Calculated properties

| Compound | Symmetry | Method | Permittivity at 633 nm (ε1) | Permittivity at 633 nm (ε2) |
|---|---|---|---|---|
| Ba2MgAl7 | P-4m2 | r2SCAN | 1.6 | 32 |
| Sm4Pd10In21 | C2/m | r2SCAN | -4.0 | 25 |
| CaPdGa | Pbcm | r2SCAN | -8.9 | 18 |
| Ca2Cu3GaGe4 | P-4m2 | r2SCAN | 5.5 | 16 |
| Ca2AgZn16 | R3m | r2SCAN | -11 | 24 |
| Co3PdSb8 | P2/m | r2SCAN | 14 | 24 |
| W2CoB2 | Immm | r2SCAN | 6.1 | 25 |
| SrSn6Bi2 | C2/m | r2SCAN+rVV10 | -11 | 31 |